{"formula": "amorphous HfO2 after 0.8 per nm² O-to-2 Br replacements on the bare surface", "case": "recoil ejection of Br from the surface, kick along the outward normal to the Br atom, which has 2 Br-Hf bonds to the surface and lies 0.40 Å below the highest atom, 1.19 nm² cell at 0 K", "xc": "r2SCAN molecular dynamics", "remark": "not checked against measurements; the fragment may still share charge with the slab where its flight was stopped; a learned potential made the glass; from the kinematics of one elastic head-on hit from behind, so not a sputtering threshold", "kinematic minimum of the He ion energy for producing the threshold recoil [eV]": 35.1, "kinematic minimum of the Ne ion energy for producing the threshold recoil [eV]": 9.92, "kinematic minimum of the Ar ion energy for producing the threshold recoil [eV]": 7.18, "kinematic minimum of the Kr ion energy for producing the threshold recoil [eV]": 6.39, "kinematic minimum of the Xe ion energy for producing the threshold recoil [eV]": 6.79, "threshold incident electron energy Eth for knock-on ejection [keV]": 195}